| Crystal | Space group | Theory | Average Bader charge of Sc [e] | Average Bader charge of Fe [e] | Average Bader charge of Co [e] |
|---|---|---|---|---|---|
| monoclinic Co₂FeSc₈ | C2/m | r2SCAN meta-GGA | 1.17 | -3.36 | -3.01 |